Computed values

| compound | system | functional | remark | electronic reaction energy [eV] | reaction free energy with each gas at 1 bar (200 °C) [eV] | reaction free energy with each gas at 1 bar (300 °C) [eV] | reaction free energy with each gas at 1 bar (400 °C) [eV] |
|---|---|---|---|---|---|---|---|
| the reaction Ru(cymene)(tmm)(g) + 28 N2O(g) → Ru(s) + 14 CO2(g) + 10 H2(g) + 28 N2(g) | cymene: p-cymene, tmm: trimethylenemethane | optB88-vdW//rev-vdW-DF2 | this method missed its lab check, putting depositions too far uphill | -65.03 | -83.35 | -86.53 | -89.79 |
| reaction MoOCl4(g) + 4 Zn(C2H5)2(g) → Mo(s) + 4 Zn(C2H5)Cl(g) + 7/2 C2H4(g) + CO(g) + 3 H2(g) | - | optB88-vdW//rev-vdW-DF2 | this method missed its lab check, putting depositions too far uphill | 1.84 | -3.18 | -4.06 | -4.94 |
| the reaction RhF6(g) + B2H6(g) → Rh(s) + 2 BF3(g) + 3 H2(g) | - | RPBE//rev-vdW-DF2 | this method missed its lab check, putting depositions too far uphill | -13.01 | -15.07 | -15.44 | -15.81 |